compound & symmetry & system & functional & ionization potential [eV] \\
\hline
MgLa$_{2}$O$_{4}$ & Cmce & (110) slab, film thickness 12.5 Å & HSE06 hybrid DFT & 5.5 \\